DFT results

When the reaction Si2Cl6* → 2 SiCl3* on Si-terminated tetragonal MoSi2(112) precovered with 16.9 Si per nm² (1.24 nm² cell) is calculated with rev-vdW-DF2 (remark: the layer has a lower arrangement that the search missed; the surface itself rearranges; counts from the reactant's rearranged layer; a lower path, on which other bonds change too, may exist; DFT didn't follow the whole path), the silicon–silicon distance in the transition structure (bond being broken) is 2.90 angstrom, the magnitude of the imaginary vibrational wavenumber at the saddle point, slab kept rigid is 60 cm-1, the Bader charge on the adsorbate in the transition state (net) is -0.86 e and the ΔZPE‡ (forward) is -0.05 eV.
We ran rev-vdW-DF2 on the bond scission of adsorbed SiH₂SiH₂SiH₂ that gives SiH₂SiH₂* and SiH₂* on the Si-terminated (110) surface of Mo₅Si₃ (remark: the saddle has no imaginary mode on a rigid slab) and found that its silicon–silicon distance in the transition structure (bond being broken) is 2.85 angstrom, its Bader charge on the adsorbate in the transition state (net) is -0.42 e and its ΔZPE‡ (forward) is -0.05 eV.
We ran rev-vdW-DF2 on SiH₃SiH₂* → SiH₃* + SiH₂* on O-precovered, Si-terminated Mo₃Si(110) (5.9 O/nm²) (1.35 nm² cell) (remark: the layer rearranges into a higher form than its reference, and a lower one may exist) and found that its silicon–silicon distance in the transition structure (bond being broken) is 3.27 angstrom, its magnitude of the imaginary vibrational wavenumber at the saddle point, slab kept rigid is 94 cm-1, its Bader charge on the adsorbate in the transition state (net) is -0.25 e and its ΔZPE‡ (forward) is -0.02 eV.